Q: What does r2SCAN on r2SCAN+rVV10 geometries give for a surface Co atom (bonded to 9 Co, and to C of the adsorbate; 0.1 Å above the adsorbate-free surface's top heavy atom; one of 2 alike) beside intact adsorbed aniline on clean Co(0001) (areal coverage of 1.19 per square nanometer)?
A: The ground-state q_Bader(Co) is 0.11 e, the Bader charge of Co with the core hole (hole charge included) is 0.00 e, the ground-state spin moment on the cobalt atom is 1.67 μB and the μ_spin(Co) with the core hole is 0.38 μB.

Task: estimate the r2SCAN on r2SCAN+rVV10 geometries result for a surface Co atom (bonded to H and 7 Si; 0.6 Å below the adsorbate-free surface's top heavy atom) beside reacted SiH(NMe2)3 (split into C6H18N3Si (on Co and Si) and H (on Co)) on clean CoSi2(111) surface with Si–Co–Si trilayer termination (areal coverage of 0.91 per square nanometer) (remark: other products may be lower).
Answer: ground-state q_Bader(Co) -0.94 e and Bader charge of Co with the core hole (hole charge included) -0.70 e